1. amorphous multicomponent oxide with In, Ga and Zn cations in a mole ratio of 1:1:4, O atom (bonded to 1 In, 1 Ga and 1 Zn; 2.55 Å from the defect) at interstitial H (charge -1; as H on metal; nearest metals Zn at 1.8 Å, Ga at 1.8 Å, Zn at 2.2 Å, Zn at 2.5 Å and Zn at 2.7 Å): HSE06 on r²SCAN geometries (remark: such values missed their lab check; a learned potential made the glass; usually not the lowest form at this charge) electric quadrupole coupling constant C_Q of the O-17 nucleus 5.23 MHz
2. Si (silicon) (Fd-3m, #227), Au interstitial at the Lomer dislocation, Burgers vector 1/2⟨110⟩, line along ⟨110⟩, glide plane (001), core structure: 5/7 ring, one defect per 15.4 Å of line: HSE06 on r²SCAN geometries (remark: the same calculation in r2SCAN missed its lab check; the crystal between the cell's cores is strongly sheared) defect–dislocation interaction energy at E_F = E_g/2 above the VBM, attraction counted as positive, charge 0 at the core and +1 in bulk 1.83 eV, binding energy to the dislocation in charge state +1 (positive = attractive) 1.82 eV, binding energy to the dislocation in charge state 0 (positive = attractive) 2.23 eV, binding energy to the dislocation in charge state -1 (positive = attractive) 2.48 eV
3. encounter complex in the gas-phase silyl-transfer reaction between Ta(CH3)3Cl2 and Si2H6 yielding Ta(SiH3)(CH3)2Cl2 and SiH3CH3, calculated as a singlet: PW6B95-D3(BJ)//ωB97X-D3(BJ) (remark: not checked against measurements) enthalpy at 298 K with respect to the infinitely separated reactants -13.4 kJ/mol
4. SrF2(111), reaction Sr(dmae)2* → Sr vacancy + Sr(dmae)2(g) (dmae = 2-dimethylaminoethoxide) at a top Sr atom (originally bonded to 7 F), 1.29 nm² cell: r²SCAN+rVV10 (remark: not checked against measurements; crowded by its periodic images) E_des of the etch product 6.70 eV
5. GaN (gallium nitride), fluorine interstitial defect neighboring a calcium atom occupying a gallium lattice site (F_i–Ca_Ga), charge -2, Cs symmetry, local vibrational mode: the 3rd highest of 8 found about its light atoms, mostly of atoms other than the defect's F: PBEsol at r²SCAN's lattice (remark: further local modes may be missing) harmonic vibrational frequency 762 cm-1
6. GaSb (gallium antimonide) (F-43m, #216), primary knock-on antimony atom, PKA bonded to 4 Ga, 144-atom supercell, T = 0 K, recoil about 3° off [111] and 68° from the direction to a bonded neighbor, impact parameter 2.3 Å with the Ga atom 4.5 Å ahead, single trajectory at a PKA energy of 11.9 eV: RPBE on r²SCAN geometries (remark: not checked against measurements) excess energy of the relaxed damaged cell over the undamaged cell 2.78 eV
7. gas-phase dissociative ionization e⁻ + In(NH2)(NHtBu)2 → In(NH2)(NHtBu)⁺ + NHtBu + 2 e⁻: r²SCAN-D4//ωB97X-D3(BJ) (remark: not checked against measurements) reaction threshold energy from thermochemistry at 0 K 8.81 eV
8. dissociation of adsorbed HCOOH into adsorbed HCO and adsorbed OH on Ru(0001) bearing 1.3 1,3-cyclohexadiene molecules per nm², 1.59 nm² cell, chd: 1,3-cyclohexadiene: optB88-vdW//rev-vdW-DF2 (remark: the same calculation in rev-vdW-DF2 missed its lab check on clean surfaces' barriers; the search may have missed a lower arrangement of the layer) barrier height from the adsorbed reactant to the transition state 0.15 eV
9. reaction MgH(NiPr2)(g) + e⁻ → MgH(g) + NiPr2⁻(g): B2GP-PLYP-D3(BJ)//ωB97X-D3(BJ) (remark: not checked against measurements) reaction threshold energy from thermochemistry at 0 K 2.39 eV
10. w-ZnS:Cd with Cd at 41.7% of cation sites, zero pressure, single Zn28Cd20S48 SQS realization, uniform (no nucleation or domain walls) switching through the layered hexagonal structure: r²SCAN+rVV10 (remark: not checked against measurements) polarization switching barrier 273.3 meV per formula unit, energy offset of the reversed-polarization state from the starting state, without dopant migration -0.3 meV per formula unit, spontaneous polarization P_s (half the switched charge along c) 59.4 μC/cm2
11. m-hafnia, hydrogen interstitial defect neighboring a tin atom occupying a hafnium lattice site (H_i–Sn_Hf), N↑ − N↓ equivalent to 1 μB at q = -2 and 0 μB at q = -3: HSE06 + one-dimensional multiphonon theory (remark: one charge is never the lowest (negative U); the pair isn't bound at some charges; such values missed their lab check badly, and real capture can be far faster) direct multiphonon electron capture cross-section at room temperature, charge state -2 2e-18 cm², direct multiphonon electron capture cross-section at 150 K, charge state -2 1.4e-19 cm², direct multiphonon electron capture cross-section at 450 K, charge state -2 6.3e-18 cm², direct multiphonon rate coefficient for electron capture at room temperature into the defect with initial charge q = -2 1.8e-11 cm³/s, E_σ for electron capture near 300 K, initial charge state q = -2 0.08 eV
12. β-silicon nitride (P63/m, #176), iridium atom occupying a silicon lattice site (IrSi), charge -2, spin 1/2, about C1 symmetry, nucleus: Si with 4 N at 1.64 to 1.76 Å, 3.12 Å from the atom with the most spin: r²SCAN on HSE06 geometries (remark: the ground state is unsure; the isotropic part lacks core polarization) isotropic hyperfine constant a(²⁹Si) 7.80 MHz, axial component b of the ²⁹Si hyperfine tensor (A∥ = a + 2b) -1.26 MHz
13. the reaction HF* → F* + H* on Si-terminated Mo3Si(110) precovered with 17.7 F per nm², 1.35 nm² cell: optB88-vdW//rev-vdW-DF2 (remark: the same calculation in rev-vdW-DF2 missed its lab check on clean surfaces' barriers; the barrier may be too high, as the path starts above the reactants' lowest state; the surface itself rearranges; the layer rearranges into a higher form than its reference, and a lower one may exist) energy of the activated complex relative to the reactant in the gas phase 1.76 eV, transition-state energy relative to that on the clean surface, both referenced to the gas phase 1.67 eV
14. low-density amorphous InGaZnO4 (5.53 g/cm³), Zn atom (bonded to 4 O; 3.34 Å from the defect) at an O vacancy holding one H (charge -1; as H on metal; the missing O was bonded to 1 Ga and 2 Zn; nearest metals Zn at 1.2 Å, Zn at 1.8 Å, Ga at 1.9 Å, Zn at 3.3 Å and Ga at 3.8 Å): r²SCAN (remark: not checked against measurements; a learned potential made the glass; it may ionize in a larger cell; metals trap two of the electrons, and in HSE06 such forms are almost never as stable as charge +1; without the cell's charged background, about 0.2 eV higher per unit of positive charge; with the core hole its sign may differ) initial-state Zn 1s core-level binding energy shift relative to the Zn average in the defect-free film -0.19 eV, initial-state zinc 1s core-electron binding energy minus that of the same atom without the defect 0.21 eV
15. the reaction CC(O)CHC(C)O* → CCCHC(C)O* + O* on Al/Cu-terminated η2-CuAl(001) (axes b < c < a): rev-vdW-DF2 (remark: this method missed its lab check; the surface itself rearranges) barrier height from the adsorbed reactant to the transition state 0.96 eV
16. gaseous Fe(OAc)2, name: bis(acetato)iron: G0W0@ωB97X-D3(BJ)//ωB97X-D3(BJ) (remark: not checked against measurements) BE of occupied level 13 (levels counted from the highest, degeneracies grouped) 13.4 eV, BE of occupied level 14 (levels counted from the highest, degeneracies grouped) 14.0 eV, BE of occupied level 15 (levels counted from the highest, degeneracies grouped) 14.3 eV, BE of occupied level 16 (levels counted from the highest, degeneracies grouped) 14.6 eV, BE of occupied level 17 (levels counted from the highest, degeneracies grouped) 14.7 eV, BE of occupied level 18 (levels counted from the highest, degeneracies grouped) 16.2 eV
17. gas-phase ion-pair formation e⁻ + HfCl3(hmds) → HfCl2(hmds)⁺ (rearranged) + Cl⁻ + e⁻, hmds: bis(trimethylsilyl)amido: B2GP-PLYP-D3(BJ)//ωB97X-D3(BJ) (remark: not checked against measurements) reaction threshold energy from thermochemistry at 0 K 7.17 eV
18. surface obtained by adding 9.1 Cl atoms per nm² to bare Cu(111), recoil ejection of CuCl from the surface, outward-normal kick to the whole CuCl group incl. shared ligands, 9 Cu-Cu, 2 Cu-Cl and 2 Cl-Cu bonds to the surface, Cu 1.60 Å below the highest atom, 0.66 nm² cell, 0 K, single trajectory at 5.297 eV recoil: r²SCAN molecular dynamics largest slab-atom displacement at the moment the ejected CuCl comes clear 2.47 Å
19. slab of Ge(111) whose top-layer atoms are each capped with one H, etch step (*Ge)GeH3 + *Ge-H → *Ge + *Ge + GeH4(g) (GeH4 leaving, with a neighbour's H; once the site has reacted with 2 H2), 1.25 nm² surface cell: r²SCAN+rVV10 (remark: may include the relief of strain in an etched pit) zero-point contribution to the reaction energy, to separated products -0.07 eV
20. a-Si2N2O with NH2, OH and NH at 1.7, 3.4 and 3.4 per nm² respectively, after adsorption of 3.4 HCl per nm², 1.18 nm² surface cell: r²SCAN+rVV10 (remark: a rebuilt layer, which a real surface needn't reach; from a provisional projection; one patch of a glass that a learned potential made; the starting surface has a lower form) mean ICOHP per H-N bond, added H with 1 N neighbors -8.37 eV, ⟨ICOBI⟩(H–N), added H, CN_N = 1 0.77
21. amorphous multicomponent oxide with In, Ga and Zn cations in a mole ratio of 1:4:1, In atom (bonded to 6 O; 2.72 Å from the defect) at interstitial H (charge -1; as a hydroxyl; nearest metals Ga at 2.4 Å, In at 2.7 Å, Ga at 3.0 Å, Ga at 3.3 Å and Ga at 3.4 Å): HSE06 on r²SCAN geometries (remark: such values missed their lab check, which had only other elements; a learned potential made the glass; metals trap two of the electrons, and in HSE06 such forms are almost never as stable as charge +1; includes a lasting rearrangement of the glass) ¹¹⁵In C_Q 154 MHz
22. 2H-tungsten diselenide (P63/mmc, #194), phosphorus atom occupying a selenium lattice site neighboring an oxygen atom occupying a selenium lattice site (PSe–OSe), 2H polytype, at the measured lattice, charge -1, C3v symmetry, atom: the defect's P, with 3 W and 1 O as neighbours: r²SCAN largest wavenumber from the one-atom partial Hessian (rest of the lattice frozen) 398 cm-1, Einstein wavenumber along the intermediate principal axis (all other atoms fixed) 313 cm-1, Einstein-oscillator wavenumber ν̃_E for one atom vibrating along its axis of smallest force constant in an otherwise rigid lattice 309 cm-1
23. ordered Ga0.25Al0.75P (P-43m, #215), lithium atom occupying an aluminum lattice site (LiAl), ordered structure, atoms exchanged with the bulk elements: HSE (remark: not checked against measurements) formation energy (E_F = E_g/2) 2.25 eV, preferred defect charge q with the electron chemical potential at mid-gap -2 e, charge-state +4 formation energy (E_F at the VB maximum) 2.19 eV, charge-state -1 formation energy (E_F at the VB maximum) 3.77 eV, charge-state -2 formation energy (E_F at the VB maximum) 4.56 eV
24. GaAs (gallium arsenide), gallium vacancy neighboring an oxygen atom occupying an arsenic lattice site (VGa–OAs), N↑ − N↓ equivalent to 1 μB at q = -1 and 0 μB at q = -2: r²SCAN (remark: such energies were too low in their lab check) E_em for electron capture at q = -1 (vertical, if radiative) 0.48 eV, E_abs for electron photoemission to the conduction band from q = -2 (vertical) 0.69 eV, vertical emission energy for radiative hole capture at charge state -2 0.26 eV, vertical optical transition energy for hole ionization at q = -1 0.48 eV